Computed values

AMSET without the carriers' screening of phonons (r²SCAN's bands fitted to HSE06's, with spin-orbit coupling) gives ordered AgGaTe₁.₅S₀.₅ in C2, monoclinic (temperature: 600, bands: hse06, carriers: holes, doping: 19) a S (AMSET, p = 10¹⁹ cm⁻³, T = 600 K) of 341 μV/K, a maximum p-type power factor at 600 K from AMSET of 10.8 μW/(cm K²), an AMSET best-axis power factor S²σ at optimal hole doping at 600 K of 14.3 μW/(cm K²), a best-to-worst-axis S²σ ratio at 600 K from AMSET, at the hole concentration that maximises the best-axis S²σ of 1.7 and a ZT_max (p-type, T = 600 K, κph assumed) of 0.42.
AMSET without the carriers' screening of phonons (r²SCAN's bands fitted to HSE06's, with spin-orbit coupling) gives Cu2ZnSnS4 in Pmn21 (temperature: 600, bands: hse06, carriers: holes, doping: 19) a S (AMSET, p = 10¹⁹ cm⁻³, T = 600 K) of 441 μV/K and a best-to-worst-axis S²σ ratio at 600 K from AMSET, at the hole concentration that maximises the best-axis S²σ of 1.6.
AMSET without the carriers' screening of phonons (r²SCAN's bands fitted to HSE06's, with spin-orbit coupling) predicts that ordered Mg₀.₄Hg₀.₂Zn₀.₄Se in Cmc2₁, orthorhombic (temperature: 600, bands: hse06, carriers: holes, doping: 19) has a S (AMSET, p = 10¹⁹ cm⁻³, T = 600 K) of 448 μV/K, a maximum p-type power factor at 600 K from AMSET of 5.4 μW/(cm K²), an AMSET best-axis power factor S²σ at optimal hole doping at 600 K of 7.5 μW/(cm K²), a best-to-worst-axis S²σ ratio at 600 K from AMSET, at the hole concentration that maximises the best-axis S²σ of 3.9 and a ZT_max (p-type, T = 600 K, κph assumed) of 0.27.
AMSET without the carriers' screening of phonons (r²SCAN's bands fitted to HSE06's, without spin-orbit coupling) predicts that ordered Mg₀.₅Zn₀.₅SiAs₂ in I-4, tetragonal (temperature: 600, bands: hse06, carriers: holes, doping: 19) has a S (AMSET, p = 10¹⁹ cm⁻³, T = 600 K) of 386 μV/K, a maximum p-type power factor at 600 K from AMSET of 31.8 μW/(cm K²), an AMSET best-axis power factor S²σ at optimal hole doping at 600 K of 33.0 μW/(cm K²), a best-to-worst-axis S²σ ratio at 600 K from AMSET, at the hole concentration that maximises the best-axis S²σ of 1.1 and a ZT_max (p-type, T = 600 K, κph assumed) of 0.90.
AMSET without the carriers' screening of phonons (r²SCAN's bands fitted to HSE06's, with spin-orbit coupling) gives SnCa₃F₂ in Pnma, orthorhombic (temperature: 600, bands: hse06, carriers: holes, doping: 19) a S (AMSET, p = 10¹⁹ cm⁻³, T = 600 K) of 479 μV/K, a maximum p-type power factor at 600 K from AMSET of 2.9 μW/(cm K²), an AMSET best-axis power factor S²σ at optimal hole doping at 600 K of 6.4 μW/(cm K²), a best-to-worst-axis S²σ ratio at 600 K from AMSET, at the hole concentration that maximises the best-axis S²σ of 13.7 and a ZT_max (p-type, T = 600 K, κph assumed) of 0.16.
AMSET without the carriers' screening of phonons (r²SCAN's bands fitted to HSE06's, with spin-orbit coupling) predicts that Bi2Te2Se in R-3m has a S (AMSET, p = 10¹⁹ cm⁻³, T = 600 K) of 326 μV/K, an intrinsic hole–polar-phonon scattering rate at 600 K of 90.2 per ps, a POP share of the total hole scattering rate at 600 K (pure crystal) of 72 % and a σ (p = 10¹⁹ cm⁻³, 600 K, AMSET) of 133 S/cm.
AMSET without the carriers' screening of phonons (r²SCAN's bands fitted to HSE06's, with spin-orbit coupling) predicts that SbSiTe₃ in R-3, rhombohedral has a S (AMSET, p = 10¹⁹ cm⁻³, T = 600 K) of 374 μV/K, an intrinsic hole–polar-phonon scattering rate at 600 K of 118.3 per ps, a POP share of the total hole scattering rate at 600 K (pure crystal) of 89 % and a σ (p = 10¹⁹ cm⁻³, 600 K, AMSET) of 38 S/cm.
AMSET without the carriers' screening of phonons (r²SCAN's bands fitted to HSE06's, with spin-orbit coupling) gives As₂Te₂S in R-3m, rhombohedral a S (AMSET, p = 10¹⁹ cm⁻³, T = 600 K) of 459 μV/K, an intrinsic hole–polar-phonon scattering rate at 600 K of 99.7 per ps, a POP share of the total hole scattering rate at 600 K (pure crystal) of 82 % and a σ (p = 10¹⁹ cm⁻³, 600 K, AMSET) of 49 S/cm.
AMSET without the carriers' screening of phonons (r²SCAN's bands fitted to HSE06's, with spin-orbit coupling) gives Bi2Sb2Te3Se3 in R3m a S (AMSET, p = 10¹⁹ cm⁻³, T = 600 K) of 289 μV/K and an intrinsic hole–polar-phonon scattering rate at 600 K of 86.3 per ps.
AMSET without the carriers' screening of phonons (r²SCAN's bands fitted to HSE06's, with spin-orbit coupling) predicts that ScY₃O₆ in R-3, rhombohedral has a S (AMSET, p = 10¹⁹ cm⁻³, T = 600 K) of 610 μV/K, an intrinsic hole–polar-phonon scattering rate at 600 K of 256.7 per ps, a POP share of the total hole scattering rate at 600 K (pure crystal) of 78 % and a σ (p = 10¹⁹ cm⁻³, 600 K, AMSET) of 1 S/cm.
AMSET without the carriers' screening of phonons (r²SCAN's bands fitted to HSE06's, with spin-orbit coupling) predicts that defect chalcopyrite zinc indium telluride (temperature: 600, bands: hse06, carriers: holes, doping: 19) has a S (AMSET, p = 10¹⁹ cm⁻³, T = 600 K) of 373 μV/K, a maximum p-type power factor at 600 K from AMSET of 13.3 μW/(cm K²), an AMSET best-axis power factor S²σ at optimal hole doping at 600 K of 13.4 μW/(cm K²), a best-to-worst-axis S²σ ratio at 600 K from AMSET, at the hole concentration that maximises the best-axis S²σ of 1.0 and a ZT_max (p-type, T = 600 K, κph assumed) of 0.55.
AMSET without the carriers' screening of phonons (r²SCAN's bands fitted to HSE06's, with spin-orbit coupling) gives ordered Sn₀.₂Ge₀.₈Te₀.₈Se₀.₂ in R3m, rhombohedral a S (AMSET, p = 10¹⁹ cm⁻³, T = 600 K) of 331 μV/K and an intrinsic hole–polar-phonon scattering rate at 600 K of 34.7 per ps.